Computed values

Within r²SCAN+rVV10, trigonal BiS in P3̄m1, trigonal is found to have a N(EF) of 0.086 per eV per atom.

cubic ZnCu₂Hf in Fm3̄m, cubic was studied in r2SCAN, where its bulk modulus K equals 145 GPa.

trigonal Ag₂Pt₃ in P3̄m1, trigonal was studied in r2SCAN, where its ρλ product along the least favorable axis equals 16.6 ×10⁻¹⁶ Ω m².

monoclinic Al₃Nb₄Y₂C₃ in C2/c, monoclinic was studied in r2SCAN, where its shortest Nb–C bond length equals 2.16 Å, its shortest Y–C bond length equals 2.50 Å and its nearest-neighbour Al–Al distance equals 2.81 Å.